According to r2SCAN on r2SCAN+rVV10 geometries, an unsupported 6-cation-layer ZrO2 (001) slab cleaved from the monoclinic P21/c phase (p(2×1), clean surfaces, 2 La on Zr sites plus 1 O vacancy per 54 Å², dopants one cation layer below the surface) (remark: the same calculation in r2SCAN+rVV10 missed its lab check; includes a lasting rearrangement of the host; the doped film is only metastable with the dopants in the middle) has a ΔE_seg referenced to the film's central layers (negative if exothermic) of -0.595 eV per La.